Computed values

[DFT (PBEsol)] Sn₂PtS₆, neutral Sn on the S site (next to 3 Sn) in a sheet, 27-atom cell, from the pure elements: energy of formation = 2.61 eV
[hybrid DFT (HSE06)] Ga4BAs5 (space group R3m), neutral Ga vacancy (site 3 of 4), 70-atom cell, from the pure elements (remark: doubtful: it includes the strain energy of another functional's geometry): energy of formation = 3.76 eV
[DFT (LDA)] Ga₅AlSb₆ (space group Pm), neutral Sb vacancy defect (site 6 of 6), 24-atom cell, from the pure elements (remark: doubtful: it includes the strain energy of another functional's geometry): energy of formation = 3.08 eV
[hybrid DFT (HSE06)] CoPdNiSi₆ (space group P3m1), neutral Pd on the Ni site, 36-atom cell, from the pure elements (remark: doubtful: it includes the strain energy of another functional's geometry): energy of formation = 0.44 eV
[DFT (r2SCAN)] LaYRu₂Zn (space group Imm2), neutral Y on the Zn site, 30-atom cell, from the pure elements: energy of formation = 0.50 eV
[DFT (r2SCAN)] YZnGa2 (space group P4/mmm), neutral Zn vacancy, 32-atom cell, from the pure elements: energy of formation = 0.98 eV
[r2SCAN+D3(BJ)-ATM] Hf3Zr2CN4 (space group R3m), neutral Hf vacancy (site 3 of 3), 30-atom cell, from the pure elements: energy of formation = 2.73 eV
[DFT (r2SCAN)] TiNbCN (space group P4mm), neutral Nb vacancy defect (next to 1 C and 5 N), 32-atom cell, from the pure elements: energy of formation = 2.39 eV